Computed values

AuRh$_{3}$ (space group P-6m2, hexagonal) by v2-sregTM -> density of states within about 0.2 eV of the Fermi energy 1.691 states/eV per atom, Fermi-surface average of v$_{F}$ 2.852 10⁵ m/s
YRh$_{2}$Sn (space group I4/mmm, tetragonal), +3% shear strain between [110] and [001] by r2SCAN meta-GGA -> density of states within about 0.2 eV of the Fermi energy 0.373 states/eV per atom, Fermi-surface average of v$_{F}$ 5.705 10⁵ m/s, E$_{strained}$ − E$_{unstrained}$ 3.370 meV/atom, shear component of the stress tensor 1.994 GPa
Mg$_{6}$IrCu$_{2}$ (space group P-3m1, trigonal) by LAK -> density of states within about 0.2 eV of the Fermi energy 0.357 states/eV per atom
LuHCl (space group R-3m, rhombohedral) by BEEF-vdW -> density of states within about 0.2 eV of the Fermi energy 0.140 states/eV per atom
Fe$_{2}$In$_{3}$ (space group P-3m1, trigonal) by HSEsol -> density of states within about 0.2 eV of the Fermi energy 0.234 states/eV per atom, spin polarization P close to the Fermi level -14.04 %, largest local magnetic moment (spin contribution) 2.941 μ_B
Au$_{2}$CuZn (space group P4/mmm, tetragonal) by PBEsol+SOC -> density of states within about 0.2 eV of the Fermi energy 0.290 states/eV per atom
NbZr$_{2}$C (space group Cmcm, orthorhombic) by r2SCAN+SOC -> density of states within about 0.2 eV of the Fermi energy 0.807 states/eV per atom
Sn$_{2}$Cd$_{3}$Se$_{2}$Te$_{3}$ (space group R3m, rhombohedral), on the lattice of Sn2Ge3Se2Te3 by r2SCAN+rVV10 -> density of states within about 0.2 eV of the Fermi energy 0.135 states/eV per atom
ordered Ga$_{1.5}$Al$_{0.5}$NP (space group P3m1, trigonal), +0.75% uniaxial strain along [11-20] by MS-PBEl -> density of states within about 0.2 eV of the Fermi energy 0.071 states/eV per atom
LuAlSi2 (space group P-3m1) by HISS (remark: doubtful) -> density of states within about 0.2 eV of the Fermi energy 0.236 states/eV per atom
HfMoS$_{3}$Te (space group P3m1, trigonal), at 0.5 GPa by DFT-LDA -> density of states within about 0.2 eV of the Fermi energy 0.655 states/eV per atom
MgZrIrCo (space group F-43m, cubic) by r2SCAN+SOC -> density of states within about 0.2 eV of the Fermi energy 0.255 states/eV per atom